{"compound": "monoclinic HfO2(-111) hydroxylated with 2.3 terminal OH, 2.3 bridging OH and 2.3 H2O per nm²", "system": "etch step HF(g) → F (on 1 Hf) + H (on 1 O) (HF splitting its H-F bond, starting over Hf and O), lateral cell area of 1.31 nm²", "method": "r2SCAN+rVV10", "remark": "not checked against measurements", "ΔE_ads before reaction (negative if bound) [eV]": -0.80, "energy of the product relative to the separated reactants [eV]": -1.67, "energy change for the same dissociation on going from isolated reactants to the most stable product identified (whose bonding need not match the equation) [eV]": -1.73}